{"compound": "thermal ALD recipe for Ru on Ru(0001) (Ru(acac)3 dose, purge, Si2H6 dose, purge)", "system": "doses: 10 Pa for 2 s then 100 Pa for 10 s, with 5 s purges, acac: acetylacetonate", "method": "a mean-field microkinetic model on rev-vdW-DF2 (worse than guessing on published processes)", "remark": "this model missed its lab check; the model has no sink for the precursor's carbon, so any that stays limits growth; no growth of Ru, with solid SiC favoured; that may be false, as this functional puts deposition too far uphill", "net Ru deposition per ALD cycle at 200 °C [atoms/nm²]": 0.00, "net Ru deposition per ALD cycle at 300 °C [atoms/nm²]": 0.00, "net Ru deposition per ALD cycle at 400 °C [atoms/nm²]": 0.00}
{"compound": "thermal ALD of RuSi on Ru/Si-terminated CsCl-type RuSi(110) from Ru(dmbd)(CO)3, then SiCl4, then H2", "system": "doses: 10 Pa for 2 s then 100 Pa for 10 s then 100 Pa for 10 s, with 5 s purges, dmbd: 2,3-dimethylbutadiene", "method": "a mean-field microkinetic model on optB88-vdW//rev-vdW-DF2 (worse than guessing on published processes)", "remark": "this model missed its lab check; growth from the precursor alone may be false; the model has no sink for the precursor's carbon, so any that stays limits growth; some by-products' volatility is assumed; self-limited growth, off the film's composition, with solid C favoured", "net Ru deposition per ALD cycle at 300 °C [atoms/nm²]": 0.99, "net Si deposition per ALD cycle at 300 °C [atoms/nm²]": 1.5}